Calculated properties

1. intermetallic Hf$_{2}$VW in Fm$\bar{3}$m: r2SCAN meta-GGA mean Fermi velocity 3.864 10⁵ m/s, spin polarisation near the Fermi level 28.09 %
2. intermetallic Zr$_{2}$NiIn in P4/mmm: HISS mean Fermi velocity 3.518 10⁵ m/s, shear modulus (Hill average) 24.16 GPa, Young's modulus (Hill average) 67.99 GPa, elastic constant C11 141.5 GPa, elastic constant C12 123.8 GPa, elastic constant C13 98.48 GPa